HoRu2B2 in Fddd, (010) surface / r2SCAN / work function: 4.15 eV